Simulation summary

Q: What does r2SCAN molecular dynamics give for the recoil ejection of O from the surface of α-cristobalite SiO2(101) with 4.9 single silanols per nm² (1.63 nm² slab at 0 K, O launched at 12.07 eV along the outward normal from 1.50 Å below the top atom, 2 bonds to substrate Si, single run)?
A: The magnetic moment within the O's atomic spheres (at 74.07 fs) is 1.53 μB and the magnetic moment within the O's atomic spheres (at 98.07 fs) is 1.56 μB.

Q: What does r2SCAN molecular dynamics give for the recoil ejection of O from the surface of initially bare TiN(100), then modified (N replaced by O: 5.6 per nm²) (0.71 nm² slab at 0 K, O launched at 9.549 eV along the outward normal from 0.16 Å below the top atom, 5 bonds to substrate Ti, single run)?
A: The magnetic moment within the O's atomic spheres (at 5.07 fs) is 0.00 μB, the magnetic moment within the O's atomic spheres (at 10.37 fs) is 0.00 μB, the magnetic moment within the O's atomic spheres (at 15.19 fs) is 0.00 μB, the magnetic moment within the O's atomic spheres (at 21.84 fs) is 0.00 μB, the magnetic moment within the O's atomic spheres (at 29.98 fs) is 0.80 μB and the magnetic moment within the O's atomic spheres (at 38.12 fs) is 0.96 μB.